Compound & System & Method & Mean surface-adsorbate S-Cu bond length [angstrom] & Mean q$_{B}$ of the largest adsorbed fragment of each molecule [e] & Change in cell dipole moment relative to the uninhibited surface, positive with the positive end outward [e Å] \\
\hline
bare Cu(111) & inhibitor layer of diethyl disulfide (bound by Et2S2 → 2 C2H5S*), 1.48 nm² cell, 0.7 molecules per nm² & r2SCAN+rVV10 & 2.24 & -0.36 & 0.54 \\